DFT results

DFT (r2SCAN) gives wurtzite CdS (P63mc) (on the lattice of HgS) an average nearest-neighbor distance of 2.570 Å and an average nearest-neighbor distance at the 4-coordinate Cd site of 2.572 Å. DFT (PBEsol) predicts that HfN (P6_3/mmc) ((0001) in-plane biaxial strain of +3%, no out-of-plane cell relaxation) has an average nearest-neighbor distance of 2.300 Å, a minimum first-shell distance around Hf of 2.300 Å and a maximum distance from Hf to its first-shell neighbors of 2.300 Å. DFT-LDA gives Pd3Ag3Sn2 (Pmm2) (on the lattice of Ni3Ag3Sn2) an average nearest-neighbor distance of 2.710 Å and an average nearest-neighbor distance at the 12-coordinate Pd site of 2.754 Å. DFT (PBE) gives SrRuO3 (Pm-3m) (on the lattice of SrHfO3) an average nearest-neighbor distance of 2.241 Å and an average nearest-neighbor distance at the 6-coordinate Ru site of 2.069 Å. DFT (PBE) gives a sheet of PbGeCTe (-2% biaxial strain in its plane) an average nearest-neighbor distance of 2.271 Å, a vertical height h between the lowest and highest atoms of 5.716 Å, a minimum first-shell distance around Pb of 2.428 Å and a maximum distance from Pb to its first-shell neighbors of 2.428 Å. DFT (PBE) predicts that ordered AlSb0.5As0.5 (R3m) ((0001) in-plane biaxial strain of -2.4%, no out-of-plane cell relaxation) has an average nearest-neighbor distance of 2.508 Å, a minimum first-shell distance around Al of 2.465 Å and a maximum distance from Al to its first-shell neighbors of 2.661 Å. DFT (PBEsol) gives ordered LiCd0.5Zn0.5P (R3m) ((0001) in-plane biaxial strain of +2%, no out-of-plane cell relaxation) an average nearest-neighbor distance of 2.506 Å, a minimum first-shell distance around P of 2.441 Å and a maximum distance from P to its first-shell neighbors of 2.687 Å. DFT (PBE) gives LiF2H (R-3m) (+2% biaxial strain in the (0001) plane, other dimensions held) an average nearest-neighbor distance of 1.381 Å, a minimum first-shell distance around Li of 2.075 Å and a maximum distance from Li to its first-shell neighbors of 2.075 Å. DFT (r2SCAN) gives ZrWN (Cm) (on the lattice of TiWN) an average nearest-neighbor distance of 2.052 Å and an average nearest-neighbor distance at the 3-coordinate Zr site of 2.123 Å. DFT (PBEsol) gives Mg2PBr (P-6m2) (shear strain of +3% between the [1-100] and [11-20] directions) an average nearest-neighbor distance of 2.636 Å, a minimum first-shell distance around Mg of 2.631 Å and a maximum distance from Mg to its first-shell neighbors of 2.665 Å. PBE+D3(BJ) gives ZrSSe (C2/m) (+1.5% uniaxial strain along [010], other dimensions held) an average nearest-neighbor distance of 2.594 Å, a minimum first-shell distance around Se of 2.676 Å and a maximum distance from Se to its first-shell neighbors of 2.708 Å. DFT (PBEsol) gives Sr2CoMoO6 (Fm-3m) (under 2 GPa pressure) an average nearest-neighbor distance of 2.087 Å. PBE+D3(BJ) gives NbSSe (R3m) (lattice fixed to that of MoSSe) an average nearest-neighbor distance of 2.478 Å and an average nearest-neighbor distance at the 6-coordinate Nb site of 2.501 Å. DFT (PBE) gives MoSnO4 (Cmmm) (shear strain of +3.6% between the [010] and [100] directions) an average nearest-neighbor distance of 2.041 Å, a minimum first-shell distance around O of 2.005 Å and a maximum distance from O to its first-shell neighbors of 2.093 Å. DFT (PBE) predicts that AgCuS (Cmcm) (+3% biaxial strain in the (001) plane, other dimensions held) has an average nearest-neighbor distance of 2.366 Å, a minimum first-shell distance around Cu of 2.332 Å and a maximum distance from Cu to its first-shell neighbors of 2.402 Å. DFT (PBEsol) predicts that PbSb2O6-type CaSb2O6 (P-31m) (+2.4% biaxial strain in the (10-10) plane, other dimensions held) has an average nearest-neighbor distance of 2.065 Å, a minimum first-shell distance around O of 2.017 Å and a maximum distance from O to its first-shell neighbors of 2.031 Å. DFT (PBEsol) gives InGa2Sb3As2P4 (P1) (lattice fixed to that of InGa2Al3As2P4) an average nearest-neighbor distance of 2.432 Å and an average nearest-neighbor distance at the 4-coordinate Sb site of 2.840 Å. DFT (PBE) predicts that ReRh (P4/mmm) (+2% [110] uniaxial strain, lateral dimensions fixed) has an average nearest-neighbor distance of 2.722 Å, a minimum first-shell distance around Re of 2.722 Å and a maximum distance from Re to its first-shell neighbors of 2.774 Å. DFT (PBEsol) gives Ba2PdWO6 (Fm-3m) (lattice fixed to that of Ba2NiWO6) an average nearest-neighbor distance of 2.109 Å and an average nearest-neighbor distance at the 6-coordinate Pd site of 2.102 Å. DFT (PBEsol) gives HfNb2CN2 (Imm2) (+2.4% [010] uniaxial strain, lateral dimensions fixed) an average nearest-neighbor distance of 2.211 Å, a minimum first-shell distance around C of 2.178 Å and a maximum distance from C to its first-shell neighbors of 2.255 Å. DFT (PBEsol) gives novgorodovaite (CaCH2O3Cl) ((001) in-plane biaxial strain of +2%, no out-of-plane cell relaxation) an average nearest-neighbor distance of 1.425 Å, a minimum first-shell distance around O of 1.000 Å and a maximum distance from O to its first-shell neighbors of 1.267 Å. DFT (PBEsol) gives ordered Hf0.5Zr0.25Ti0.25O2 (C222) ((001) in-plane biaxial strain of +1.5%, no out-of-plane cell relaxation) an average nearest-neighbor distance of 2.022 Å, a minimum first-shell distance around Ti of 1.971 Å and a maximum distance from Ti to its first-shell neighbors of 2.051 Å. DFT (PBEsol) gives IrPtSi2 (P2_1/m) ((010) in-plane biaxial strain of +1.5%, no out-of-plane cell relaxation) an average nearest-neighbor distance of 2.422 Å, a minimum first-shell distance around Pt of 2.459 Å and a maximum distance from Pt to its first-shell neighbors of 3.049 Å. DFT (PBEsol) predicts that Li4BiH4 (I4/m) (remark: doubtful) has an average nearest-neighbor distance of 1.971 Å and a c lattice constant of 3.703 Å. DFT (PBEsol) predicts that a two-dimensional structure of Pt3Se4Te2 (biaxial strain ε_∥ = +1%) has an average nearest-neighbor distance of 2.574 Å, a vertical height h between the lowest and highest atoms of 12.37 Å, a minimum first-shell distance around Te of 2.617 Å and a maximum distance from Te to its first-shell neighbors of 2.635 Å. DFT (PBEsol) predicts that MnMoCN (P-6m2) (shear strain of +3.38% between the [0001] and [1-100] directions) has an average nearest-neighbor distance of 2.043 Å, a minimum first-shell distance around N of 2.038 Å and a maximum distance from N to its first-shell neighbors of 2.174 Å. DFT (r2SCAN) predicts that Ti3Ga (P63/mmc) (on the lattice of Ti3Sn) has an average nearest-neighbor distance of 2.879 Å and an average nearest-neighbor distance at the 12-coordinate Ga site of 2.922 Å. DFT (PBEsol) gives HfTi4V2N7 (R3m) ((0001) in-plane biaxial strain of -2.25%, no out-of-plane cell relaxation) an average nearest-neighbor distance of 2.063 Å, a minimum first-shell distance around Hf of 2.168 Å and a maximum distance from Hf to its first-shell neighbors of 2.168 Å. DFT (PBEsol) gives GaAlSb2 (Pm) (+1.6% uniaxial strain along [010], other dimensions held) an average nearest-neighbor distance of 2.661 Å, a minimum first-shell distance around Ga of 2.651 Å and a maximum distance from Ga to its first-shell neighbors of 2.679 Å. DFT (PBEsol) gives a two-dimensional structure of ordered Sn0.5Ge0.5Se2 (biaxial strain ε_∥ = -2.4%) an average nearest-neighbor distance of 2.567 Å, a vertical height h between the lowest and highest atoms of 3.181 Å, a minimum first-shell distance around Ge of 2.543 Å and a maximum distance from Ge to its first-shell neighbors of 2.560 Å. rev-vdW-DF2 gives SrSn3O4 (Cm) (lattice fixed to that of CdSn3O4) an average nearest-neighbor distance of 2.173 Å and an average nearest-neighbor distance at the 4-coordinate Sr site of 2.402 Å. DFT-LDA gives a two-dimensional structure of ZrSnSe4 (biaxial strain ε_∥ = -0.8%) an average nearest-neighbor distance of 2.663 Å, a vertical height h between the lowest and highest atoms of 3.210 Å, a minimum first-shell distance around Sn of 2.673 Å and a maximum distance from Sn to its first-shell neighbors of 2.752 Å.